- trigonal ordered Mg$_{0.5}$Zn$_{0.5}$Se (No. 156), at 4.5 GPa: DFT (PBEsol) (remark: without LO-TO splitting) highest Γ-point phonon frequency 323 cm-1
- hexagonal Ti$_{4}$RuAlN$_{2}$ (No. 187): HSE06 hybrid DFT electronic density of states near the Fermi level (within about 0.2 eV) 0.434 states/eV per atom
- trigonal CaZn$_{7}$O$_{8}$ (No. 156), +1.5% biaxial strain in the (10-10) plane: PBEsol+D3(BJ) computed smallest direct gap 1.137 eV
- tetragonal ordered Ga$_{0.2}$Al$_{0.8}$P (No. 82): BEEF-vdW enthalpy of formation -0.6 eV atom⁻¹
- tetragonal Ga$_{3}$BN$_{2}$P$_{2}$ (No. 115): PET-OMAD-S (machine-learned potential) lowest zone-centre optic mode frequency (negative when imaginary) 117.7 cm-1, Tr(κ$_{L}$)/3 at room temperature 63.28 W m⁻¹ K⁻¹, lattice thermal conductivity perpendicular to the c axis at room temperature 73.60 W m⁻¹ K⁻¹, lattice thermal conductivity in the c direction at room temperature 42.63 W m⁻¹ K⁻¹, average lattice thermal conductivity of the isotopically pure crystal at room temperature 68.43 W m⁻¹ K⁻¹
- AlCo2Ga (Fm-3m): PET-OMat-S (machine-learned potential) volume per atom 12 Å^3/atom
- orthorhombic Ti$_{4}$CN$_{3}$ (No. 38): r2SCAN meta-GGA mass density 5.100 g/cm3, average nearest-neighbor distance ⟨d$_{NN}$⟩ 2.141 Å, cell parameter a 2.923 Å, cell parameter along the b axis 5.402 Å, c lattice constant 10.12 Å, ⟨d⟩ from the Ti site to its 6 NNs 2.162 Å
- LuTaAs2 (P63/mmc): HISS (remark: without LO-TO splitting) highest Γ-point phonon frequency 259 cm-1
- monoclinic Ba$_{5}$MgS$_{6}$ (No. 12): DFT (PBEsol) enthalpy of formation -2.0 eV atom⁻¹
- trigonal SrCa$_{2}$As$_{2}$ (No. 164), +1.2% biaxial strain in the (0001) plane: r²SCANh computed band gap E$_{g}$ 2.3 eV
- tetragonal SbTe (No. 139): PET-OMat-S (machine-learned potential) lowest zone-centre optic mode frequency (negative when imaginary) 35.33 cm-1
- monoclinic MgZn$_{5}$CdTe$_{7}$ (No. 8): r2SCAN meta-GGA (remark: without LO-TO splitting) highest Γ-point phonon frequency 262 cm-1
- monoclinic SnGe$_{2}$Te$_{3}$ (No. 8): HSE06 hybrid DFT computed band gap E$_{g}$ 0.7 eV
- HfCdZn (P4/nmm), on the lattice of HfAgZn: HSE06 hybrid DFT electronic density of states near the Fermi level (within about 0.2 eV) 0.503 states/eV per atom
- Ti4IrAg (P4/mmm): vdW-DF2 enthalpy of formation -0.4 eV atom⁻¹
- cubic scandium aluminate (ScAlO$_{3}$) (No. 221): G0W0+BSE n at 589 nm including e–h interaction 2.418
- VFe4AlSi2 (R-3m), -1.5% biaxial strain in the (10-10) plane: DFT (PBEsol) volume per atom 10 Å^3/atom
- cubic ordered Mo$_{0.75}$W$_{0.25}$ (No. 225): DFT (PBEsol) (remark: without LO-TO splitting) highest Γ-point phonon frequency 228 cm-1
- Zr2CoSi2 (C2/m), -3% uniaxial strain along [100]: PET-OMat-S (machine-learned potential) lowest zone-centre optic mode frequency (negative when imaginary) 128.1 cm-1
- Sn3CuO4 (Amm2): r²SCAN+rVV10 mass density 5.939 g/cm3, average nearest-neighbor distance ⟨d$_{NN}$⟩ 2.053 Å, cell parameter a 3.914 Å, cell parameter along the b axis 7.257 Å, c lattice constant 9.522 Å, ⟨d⟩ from the Cu site to its 4 NNs 1.939 Å
- cubic MnZrF6 (Fm-3m): PBEsol+DMFT highest long-lived on-site d-electron moment in the paramagnetic (PM) phase 4.915 μB, highest instantaneous on-site magnetic moment of the d electrons 4.924 μB
- cubic TiRuTe (No. 216), on the lattice of TiFeTe: r2SCAN meta-GGA computed band gap E$_{g}$ 1.0 eV
- CsRbHOI (Cm): SevenNet-l3i5 (machine-learned potential) G$_{VRH}$ 4.13 GPa, Young's modulus (Voigt–Reuss–Hill average) 10.72 GPa, polycrystalline Poisson's ratio ν (Hill average) 0.298, v$_{L}$ (polycrystal) 2.059 km/s, isotropic aggregate V$_{S}$ 1.104 km/s, elastic-constant Debye temperature T$_{D}$ 111.7 K
- tetragonal PdPtNi$_{2}$GeSi (No. 99), -1.6% uniaxial strain along [110]: r2SCAN meta-GGA volume per atom 13 Å^3/atom
- Mo2C (P-3m1): HSE03 volume per atom 12 Å^3/atom
- cubic Re$_{2}$CoGa (No. 216), on the lattice of Mn2CoGa: PBEsol+SOC electronic density of states near the Fermi level (within about 0.2 eV) 0.495 states/eV per atom, largest local spin magnetic moment μ$_{spin}$ 1.207 μB, magnitude of the largest atomic orbital magnetic moment 0.065 μB
- YSbO3 (R3m), at 1.5 GPa: SG4 lowest zone-centre optic mode frequency (negative when imaginary) 127.8 cm-1, ε$_{∞}$ (isotropic average) 4.115, mean long-wavelength refractive index 2.029, extraordinary minus ordinary refractive index -0.081
- Pd2Cl5F3 (Cm): CHGNet 0.3.0 (machine-learned potential) lowest zone-centre optic mode frequency (negative when imaginary) 32.92 cm-1
- Ti5Co (P4/mmm): DFT (PBEsol) enthalpy of formation -0.1 eV atom⁻¹
- ε-dititanium nitride, +1.5% uniaxial strain along [110]: PET-OMat-S (machine-learned potential) (remark: without LO-TO splitting) highest Γ-point phonon frequency 620 cm-1
- CaRu2S4O2 (C2): DFT-LDA volume per atom 16 Å^3/atom
- rhombohedral CsLaTeSe (No. 160): PET-MAD-S 1.6 (machine-learned potential) enthalpy of formation -1.9 eV atom⁻¹